Computed values

MgZn5Te6 (space group P-31m) | OFR2 | density of states within about 0.4 eV of the Fermi level 0.324 states/eV per atom
tetragonal indium gallium sulfide (In₅GaS₈) (space group No. 82), at 8 GPa | TM (remark: doubtful: it relaxed to a cell whose proportions differ from the given one's by over 8%) | density of states within about 0.4 eV of the Fermi level 0.291 states/eV per atom
orthorhombic Cu₂Si₂S₃O₃ (space group No. 25) | r2SCAN+D3(BJ) | density of states within about 0.4 eV of the Fermi level 0.236 states/eV per atom | spin polarisation near the Fermi level -41.67 % | largest spin moment on one atom 0.269 μB
trigonal SnMo₃S₅Te₃ (space group No. 156) | LDA (remark: doubtful) | density of states within about 0.4 eV of the Fermi level 0.219 states/eV per atom
monoclinic calcium niobium oxide (Ca₅NbO₆) (space group No. 12) | WC | density of states within about 0.4 eV of the Fermi level 0.473 states/eV per atom
tetragonal intermetallic RuRhSn₄ (space group No. 97) | r²SCAN (remark: doubtful) | density of states within about 0.4 eV of the Fermi level 0.435 states/eV per atom | energy of mixing from RuSn2 and RhSn2 in the I4/mcm structure -8.479 meV/atom
rhombohedral In₅Al₂As₄Bi₃ (space group No. 160) | r²SCAN | density of states within about 0.4 eV of the Fermi level 0.069 states/eV per atom
rhombohedral zirconium aluminum carbide (Zr₂AlC) (space group No. 160) | WC | density of states within about 0.4 eV of the Fermi level 0.484 states/eV per atom
tetragonal intermetallic Ca₆AgAuAl₄ (space group No. 139), on the lattice of Ca6AgAuIn4 | r²SCAN | density of states within about 0.4 eV of the Fermi level 0.524 states/eV per atom
monoclinic Sc₆Bi₂SbS₃ (space group No. 12), -0.8% uniaxial strain along [010] | PBEsol | density of states within about 0.4 eV of the Fermi level 0.543 states/eV per atom | energy relative to the unstrained cell 0.431 meV/atom | uniaxial stress, positive in tension -0.779 GPa
YZr4O9 (space group P1) | PBEsol | density of states within about 0.4 eV of the Fermi level 0.295 states/eV per atom
rhombohedral WTe₃Se₈ (space group No. 166) | SCAN+rVV10 | density of states within about 0.4 eV of the Fermi level 0.356 states/eV per atom
orthorhombic intermetallic MnCoNi₄ (space group No. 47) | r2SCAN+rVV10 | density of states within about 0.4 eV of the Fermi level 0.860 states/eV per atom | spin polarisation near the Fermi level -60.81 % | largest spin moment on one atom 3.609 μB
1T-PtSe₂ (space group No. 164) | LDA | density of states within about 0.4 eV of the Fermi level 0.260 states/eV per atom | highest zone-centre vibration of the computed cell 218.5 cm⁻¹
tetragonal intermetallic BaLa₂Ca₃ (space group No. 123) | AM05 | density of states within about 0.4 eV of the Fermi level 1.542 states/eV per atom
ZrTi2Pd3Zn6 (space group Imm2) | vdW-DF-cx | density of states within about 0.4 eV of the Fermi level 0.481 states/eV per atom
TiMnPt2 (space group I4/mmm) | HSE06 | density of states within about 0.4 eV of the Fermi level 0.328 states/eV per atom | spin polarisation near the Fermi level -16.94 % | largest spin moment on one atom 4.359 μB
tetragonal intermetallic Ni₂CuAuSn₈ (space group No. 139) | PBEsol | density of states within about 0.4 eV of the Fermi level 0.430 states/eV per atom | shear modulus (Hill average) 13.85 GPa | Young's modulus (Hill average) 39.41 GPa | highest zone-centre vibration of the computed cell 169.3 cm⁻¹ | energy of mixing from NiCuSn4 and NiAuSn4 in the P4/mmm structure 3.328 meV/atom | Poisson's ratio (Hill average) 0.423
monoclinic hafnium molybdenum tin sulfide (HfMoSn₂S₈) (space group No. 12) | LDA | density of states within about 0.4 eV of the Fermi level 0.473 states/eV per atom
orthorhombic Ca₂CuAuZn₄Sn₂ (space group No. 38) | r²SCAN | density of states within about 0.4 eV of the Fermi level 0.382 states/eV per atom | shear modulus (Hill average) 21.69 GPa | Young's modulus (Hill average) 58.79 GPa | highest zone-centre vibration of the computed cell 231.3 cm⁻¹ | energy of mixing from CaAuZn2Sn and CaCuZn2Sn in the I4mm structure -5.972 meV/atom | Poisson's ratio (Hill average) 0.355
trigonal intermetallic Cr₂WNi₉ (space group No. 164) | OFR2 | density of states within about 0.4 eV of the Fermi level 0.939 states/eV per atom | spin polarisation near the Fermi level 56.46 % | largest spin moment on one atom 2.800 μB
orthorhombic barium zinc bismuth phosphide (Ba₂Zn₄Bi₃P) (space group No. 21) | HSE06 | density of states within about 0.4 eV of the Fermi level 0.261 states/eV per atom | energy of mixing from BaZn2Bi2 and BaZn2P2 in the I4/mmm structure 31.12 meV/atom
hexagonal intermetallic Rh₆ZnGaSn₄ (space group No. 191), on the lattice of Co6ZnGaSn4 | rMS-RPBEl | density of states within about 0.4 eV of the Fermi level 0.561 states/eV per atom
BaBiO3 (space group P-1) | vdW-DF2 | density of states within about 0.4 eV of the Fermi level 0.129 states/eV per atom